Computed values

formula & case & method & remark & result \\
\hline
H at the Σ9 (221)[1$\bar{1}$0] symmetric tilt boundary in face-centred cubic Cu & interstitial, 2.61 solute atoms/nm² & LAK + Landauer transport & the same calculation in r2SCAN missed its lab check on pure metals' clean boundaries & increase in resistance-area product over the clean boundary 0.045 fΩ m²; areal resistance 0.298 fΩ m²; mean reflection coefficient for electrons 25.3 %; area-normalized Landauer conductance 0.8503 ×10¹⁵ S/m² \\
B at the Σ19 symmetric tilt GB with boundary plane (116) and tilt axis [1$\bar{1}$0] in bcc Mo & interstitial, 1.63 solute atoms/nm² & r2SCAN + Landauer transport & this method missed its lab check on pure metals' clean boundaries; may not be converged & increase in resistance-area product over the clean boundary -0.059 fΩ m²; areal resistance 0.792 fΩ m²; mean reflection coefficient for electrons 49.4 %; area-normalized Landauer conductance 0.6243 ×10¹⁵ S/m² \\
H at the Σ5 (210)[001] symmetric tilt grain boundary in fcc Rh & interstitial, 6.19 solute atoms per nm² & PBEsol + Landauer transport & the same calculation in r2SCAN missed its lab check on pure metals' clean boundaries; may not be converged & increase in resistance-area product over the clean boundary 0.008 fΩ m²; areal resistance 0.325 fΩ m²; mean reflection coefficient for electrons 43.2 %; area-normalized Landauer conductance 1.329 ×10¹⁵ S/m² \\
nickel in place of aluminum at an asymmetric 52.2° Σ75 (3 $\bar{4}$ 0)/(2 $\bar{1}$1 10) grain boundary in NiAl with the CsCl structure & lowest-energy configuration found, 3.25 antisites/nm² & LAK + Landauer transport & the same calculation in r2SCAN missed its lab check on pure metals' clean boundaries; includes any change in the boundary's own structure; may depend on the cell's size; may not be converged & increase in resistance-area product over the clean boundary 0.037 fΩ m² \\
Ru substituting for Al at the Σ7 (321)[-111] symmetric tilt grain boundary in CsCl-type RuAl & 3.0 solute atoms per nm² & LAK + Landauer transport & the same calculation in r2SCAN missed its lab check on pure metals' clean boundaries; may not be converged & increase in resistance-area product over the clean boundary 0.25 fΩ m²; areal resistance 1.43 fΩ m²; mean reflection coefficient for electrons 66.1 %; area-normalized Landauer conductance 0.4621 ×10¹⁵ S/m² \\
S at a (10$\bar{1}$1)[1$\bar{2}$10] STGB in hcp Ru & substitutional (Ru replaced), solute loading 2.53 atoms per nm² & PBEsol + Landauer transport & the same calculation in r2SCAN missed its lab check on pure metals' clean boundaries; may not be converged & increase in resistance-area product over the clean boundary 0.313 fΩ m²; areal resistance 0.597 fΩ m²; mean reflection coefficient for electrons 49.1 %; area-normalized Landauer conductance 0.8226 ×10¹⁵ S/m² \\